formula, symmetry, theory, bulk elastic modulus [GPa]
FeZn7, Fm-3m, r2SCAN, 102
Ti3Ta2Nb3, Immm, r2SCAN, 131
HoAl2, Fd-3m, r2SCAN, 88
Ti6As2O, C2/m, r2SCAN, 158
Ag3BO3 (silver orthoborate), R-3c, r2SCAN, 79
BiCu2AlS4, I-42m, r2SCAN, 73
Ba3CaZn2, P4/mmm, r2SCAN, 17
Ba5In4Te4Se7, Imm2, r2SCAN+rVV10, 33
TaPtGa, F-43m, r2SCAN, 194
BaMg4Ag4, I4/m, r2SCAN, 43
MgSnSe2, R-3m, r2SCAN, 59
Y2Au2Al3, C2/m, r2SCAN, 102